Computed values

Within HISS + transition-state theory with r2SCAN prefactors, V_O containing one H in amorphous In_2Ga_1Zn_2O_x (averaged across sites) (remark: a learned potential made the glass; not checked against measurements; in r2SCAN it would probably ionise first at some sites) is found to have a log10 of the hop rate (s⁻¹) for the lowest-barrier jump of metal-bound H to form a hydroxyl, charge state +1, 100 °C of -5.6, a log10 of the hop rate (s⁻¹) for the lowest-barrier jump of metal-bound H to form a hydroxyl, charge state +1, 250 °C of -0.3 and a log10 of the hop rate (s⁻¹) for the lowest-barrier jump of metal-bound H to form a hydroxyl, charge state +1, 400 °C of 2.7.
H at an interstitial site in amorphous In-Ga oxide (In:Ga = 2:1 at. ratio) (averaged across sites) was studied in DD-PBE0 + transition-state theory with r2SCAN prefactors (remark: a learned potential made the glass; not checked against measurements; only 10 of 32 sites gave a value; in r2SCAN it would probably ionise first at some sites; a larger cell would probably lower r2SCAN's barrier at most sites), where its log10 of the hop rate (s⁻¹) for the lowest-barrier jump of metal-bound H to form a hydroxyl, charge state -1, 100 °C equals -2.8, its log10 of the hop rate (s⁻¹) for the lowest-barrier jump of metal-bound H to form a hydroxyl, charge state -1, 250 °C equals 1.9 and its log10 of the hop rate (s⁻¹) for the lowest-barrier jump of metal-bound H to form a hydroxyl, charge state -1, 400 °C equals 4.5.
Within r2SCAN + transition-state theory, an O vacancy that has trapped two H in amorphous Ga2O3 (averaged across sites) (remark: a learned potential made the glass; not checked against measurements) is found to have a lg(k/s⁻¹) for the lowest-barrier H jump from metal to metal at 100 °C in charge state 0 of 1.1, a lg(k/s⁻¹) for the lowest-barrier H jump from metal to metal at 250 °C in charge state 0 of 4.5 and a lg(k/s⁻¹) for the lowest-barrier H jump from metal to metal at 400 °C in charge state 0 of 6.4.
Within DD-PBE0 + transition-state theory with r2SCAN prefactors, H interstitial in amorphous In-Ga-Zn-O (In:Ga:Zn = 1:3:6) (averaged across sites) (remark: a learned potential made the glass; not checked against measurements; in r2SCAN it would probably ionise first at some sites) is found to have a lg(k/s⁻¹) for the lowest-barrier H jump from metal to metal at 100 °C in charge state -1 of 2.6, a lg(k/s⁻¹) for the lowest-barrier H jump from metal to metal at 250 °C in charge state -1 of 5.6 and a lg(k/s⁻¹) for the lowest-barrier H jump from metal to metal at 400 °C in charge state -1 of 7.3.
Within r2SCAN + transition-state theory, oxygen vacancy in amorphous In–Zn–O (In:Zn = 2:1) (averaged across sites) (remark: a learned potential made the glass; not checked against measurements) is found to have a log10(rate/s⁻¹) at T = 100 °C, vacancy migration by the lowest-barrier single hop, charge +2 of 5.2, a log10(rate/s⁻¹) at T = 250 °C, vacancy migration by the lowest-barrier single hop, charge +2 of 7.5 and a log10(rate/s⁻¹) at T = 400 °C, vacancy migration by the lowest-barrier single hop, charge +2 of 8.7.
Within r2SCAN + transition-state theory, the V_O+H complex in a-InZnO with In:Zn = 1:1 (averaged across sites) (remark: a learned potential made the glass; not checked against measurements; only 9 of 21 sites gave a value; in r2SCAN it would probably ionise first at some sites) is found to have a lg(k/s⁻¹) for the lowest-barrier H jump from metal to metal at 100 °C in charge state +1 of -5.1, a lg(k/s⁻¹) for the lowest-barrier H jump from metal to metal at 250 °C in charge state +1 of 0.3 and a lg(k/s⁻¹) for the lowest-barrier H jump from metal to metal at 400 °C in charge state +1 of 3.2.
an O vacancy holding two H in amorphous Ga-Zn oxide (Ga:Zn = 5:1) (mean over sites) was studied in HSE06 (relaxed in HSE06) + transition-state theory with r2SCAN prefactors (remark: a learned potential made the glass; not checked against measurements), where its lg(k/s⁻¹) for the lowest-barrier H jump from metal to metal at 100 °C in charge state 0 equals 0.8, its lg(k/s⁻¹) for the lowest-barrier H jump from metal to metal at 250 °C in charge state 0 equals 4.3 and its lg(k/s⁻¹) for the lowest-barrier H jump from metal to metal at 400 °C in charge state 0 equals 6.2.
an O vacancy holding two H in amorphous In-Ga-Zn oxide (In:Ga:Zn = 1:2:1) (averaged across sites) was studied in HISS + transition-state theory with r2SCAN prefactors (remark: a learned potential made the glass; not checked against measurements), where its decimal logarithm of the per-second rate of the lowest-barrier step from two metal-bonded H to one metal-bonded H plus a hydroxyl group at 100 °C, charge 0 equals -4.1, its decimal logarithm of the per-second rate of the lowest-barrier step from two metal-bonded H to one metal-bonded H plus a hydroxyl group at 250 °C, charge 0 equals 0.7 and its decimal logarithm of the per-second rate of the lowest-barrier step from two metal-bonded H to one metal-bonded H plus a hydroxyl group at 400 °C, charge 0 equals 3.4.